| Compound | Case | Theory | Remark | Result |
|---|---|---|---|---|
| free-standing (001) slab of polar orthorhombic (Pca21) Hf0.5Zr0.5O2 with 6 cation layers | polar axis c, Hf and Zr in alternate planes, with 2 × (O replaced by NH) on each face per 26 Å² cell, faces named by its polarization as cut | r2SCAN+rVV10 | not checked against measurements; the film left that phase as it relaxed, and what it became depends on the search | cation layer 1–2 spacing (numbering from the +P face) 2.543 Å; cation layer 2–3 spacing (numbering from the +P face) 2.634 Å; cation layer 3–4 spacing (numbering from the +P face) 2.623 Å; cation layer 4–5 spacing (numbering from the +P face) 2.634 Å; cation layer 5–6 spacing (numbering from the +P face) 2.544 Å |
| a free-standing (001) film of 6 cation layers cut from polar orthorhombic (Pca21) HfO2 | polar axis c, with 1 × (3 O replaced by 2 N) on each face per 26 Å² cell, faces named by its polarization as cut | r2SCAN+rVV10 | not checked against measurements; the film left that phase as it relaxed, and what it became depends on the search | cation layer 1–2 spacing (numbering from the +P face) 2.421 Å; cation layer 2–3 spacing (numbering from the +P face) 2.598 Å; cation layer 3–4 spacing (numbering from the +P face) 2.615 Å; cation layer 4–5 spacing (numbering from the +P face) 2.588 Å; cation layer 5–6 spacing (numbering from the +P face) 2.237 Å |
| a free-standing (111) film of 5 cation layers cut from cubic (Fm-3m) ZrO2 | with 2 H2O taken up on each face per 45 Å² cell | r2SCAN+rVV10 | not checked against measurements; the film left that phase as it relaxed, and what it became depends on the search; sensitive to the arrangement of H | interlayer spacing between cation layers 1 and 2 (numbered from the surface with the higher vacuum level) 3.103 Å; interlayer spacing between cation layers 2 and 3 (numbered from the surface with the higher vacuum level) 3.033 Å; interlayer spacing between cation layers 3 and 4 (numbered from the surface with the higher vacuum level) 3.016 Å; interlayer spacing between cation layers 4 and 5 (numbered from the surface with the higher vacuum level) 3.034 Å |